near-interface Hf_Al in an a-HfO2/a-Al2O3 stack, a-Al2O3 side, 1.1 Å from interface 1, site with 5 O nearest neighbors by r2SCAN (remark: one site in one model; one charge is only metastable; the glass itself may hold the carrier; the same calculation in HSE06 missed its lab check) => Et − Ev (+1/0), a-HfO2 4.39 eV
an O vacancy with added H near the interface of amorphous HfO2 on amorphous SiO2, 5.5 Å into the amorphous SiO2 from interface 1 by r2SCAN (remark: one site in one model; a metastable level in HSE06; the passivant doesn't stay bonded at the defect; the same calculation in HSE06 missed its lab check) => Et − Ev (+3/+2), a-HfO2 1.44 eV